YAu8Al4 (#12), neutral H in an interstitial position, pure-element reservoirs, 26-atom supercell by r²SCAN => formation energy 0.81 eV
Mg2Pt (I4/mcm), Al substituting for Mg, 1 in 16 by HSE => substitution energy -0.15 eV
YbNi2Ge2 (I4/mmm) by PET-OMat-S (machine-learned potential) => formation energy -0.65 eV/atom
Ti3FeAl3Si2 (#157), neutral Si monovacancy, pure-element reservoirs, 27-atom supercell by GGA-PBEsol => formation energy 2.30 eV
Ca2LaTaO6 (#148), neutral O monovacancy, pure-element reservoirs, 30-atom supercell by GGA-PBEsol => formation energy 6.54 eV
Sr5Bi2O2 (#123) by SCAN => hole mass (harmonic mean over directions) 0.196 m_e
HfGe2 (Cmcm) by rVV10 (remark: doubtful: it includes the strain energy of another functional's geometry) => formation energy -0.33 eV/atom
Mg4YAu5 (#123), substitutional Ga on the Au site (site 1 of 3), 1/20 substitution by GGA-PBEsol => substitution energy 0.80 eV